Computed values

moschelite (mercurous iodide), +1.5% uniaxial strain parallel to [100]
functional: LAK
electron effective mass m*: 0.21 m_0

GaSbSe₃, isolated sheet
functional: GGA-PBE
electron effective mass m*: 0.33 m_0

GeSnSi4N8 (P1), +2.4% uniaxial strain along [100], other dimensions held
functional: GGA-PBEsol
electron effective mass m*: 0.33 m_0

orthorhombic Al₂GaAs₃ (Imm2, No. 44)
functional: GGA-PBEsol
remark: doubtful
electron effective mass m*: 0.33 m_0